Computed values

PBEsol on rescaled r²SCAN geometries run on cubic titanium mononitride (space group Fm-3m), (100) cleavage through a layer of substitutional V on Ti sites, V at 2.79 atoms per nm² = 1 per 4 primitive cells of the plane, no net charge, fracture between atomic planes spaced 2.12 Å, Ti+N-terminated on both sides (remark: not checked against measurements; may be of another magnetic state) finished: change in work of separation per V solute atom vs. the undoped crystal, without surface relaxation = 0.22 eV, ideal cleavage strength (rigid separation, estimated at the opening where the r2SCAN stress peaks) = 34.8 GPa, relative shift of the maximum traction from the pure-crystal value, estimated at the opening of maximum traction in r2SCAN = 3.9 %